Simulation summary

| crystal | symmetry | case | method | remark | result |
|---|---|---|---|---|---|
| monoclinic HfO2 | P21/c | S on O's site next to a vacancy of O, on the O site with 3 Hf neighbours at a mean 2.08 Å and the O site with 3 Hf neighbours at a mean 2.08 Å, net spin 1 μB at charge +1 and 0 μB at charge 0, in a metastable form at charge 0 | DD-r²SCAN | such values missed their lab check | 0 K emission peak width (FWHM) for capture of a CBM electron by the +1 charge state 0.44 eV |
| 4H-silicon carbide | - | Cl_C-H_i associate, at the k site of C, total magnetic moment 0 μ_B for q = +2 and 1 μ_B for q = +1 | HSE06 | such values missed their lab check | 0 K emission peak width (FWHM) for capture of a CBM electron by the +2 charge state 0.27 eV; PL band width W(0 K) for hole capture by the +1 state 0.46 eV |
| c-silicon | - | Al_Si-Zn_Si associate, net spin moment: 1 μB for charge 0, 0 μB for charge -1 | DD-r²SCAN | depends on the cell's size; such values missed their lab check | 0 K emission peak width (FWHM) for capture of a CBM electron by the 0 charge state 0.09 eV; PL band width W(0 K) for hole capture by the -1 state 0.05 eV |